| Crystal | Space group | System | Theory | Remark | Result |
|---|---|---|---|---|---|
| Ag2MgGeSe4 | I-4 | Se vacancy | the study of a defect in DD-RSH-CAM (with r2SCAN+rVV10's lattice and size correction) | - | DD-RSH-CAM donor transition level below the conduction band minimum 1.59 eV; EA − E_VBM of the defect (DD-RSH-CAM) 2.12 eV; DD-RSH-CAM depth of the deepest anion vacancy defect level, measured from the nearer of the VBM and CBM 0.70 eV |
| beryllium aluminium oxide (BeAl2O4) | Pnma | N replacing O | the study of a defect in DD-RSH-CAM (with r2SCAN's lattice and size correction) | - | DD-RSH-CAM donor transition level below the conduction band minimum 7.28 eV; EA − E_VBM of the defect (DD-RSH-CAM) 4.33 eV; DD-RSH-CAM depth of the defect's deepest level from the nearer band edge 4.33 eV |
| Zn4In3Al3Sb2N12 | P1 | N vacancy | a hydrogen-like model (on r2SCAN+rVV10's band mass) | a hydrogen-like estimate | DD-RSH-CAM donor transition level below the conduction band minimum 0.02 eV; DD-RSH-CAM depth of the deepest anion vacancy defect level, measured from the nearer of the VBM and CBM 0.02 eV |
| Li3Al3Sb2Te2Br2 | P-4m2 | Br vacancy | a hydrogen-like model (on r2SCAN+rVV10's band mass) | a hydrogen-like estimate | DD-RSH-CAM donor transition level below the conduction band minimum 0.09 eV; DD-RSH-CAM depth of the deepest anion vacancy defect level, measured from the nearer of the VBM and CBM 0.09 eV |
| AgZn2AlTe4 | Pmn21 | Te vacancy | the study of a defect in DD-RSH-CAM (with r2SCAN's lattice and size correction) | - | DD-RSH-CAM donor transition level below the conduction band minimum 1.62 eV; EA − E_VBM of the defect (DD-RSH-CAM) 1.83 eV; DD-RSH-CAM depth of the deepest anion vacancy defect level, measured from the nearer of the VBM and CBM 0.98 eV |
| PbLaMgTaO6 | R3 | N replacing O | the study of a defect in DD-RSH-CAM (with r2SCAN's lattice and size correction) | - | DD-RSH-CAM donor transition level below the conduction band minimum 3.92 eV; EA − E_VBM of the defect (DD-RSH-CAM) 1.62 eV; DD-RSH-CAM depth of the defect's deepest level from the nearer band edge 1.62 eV |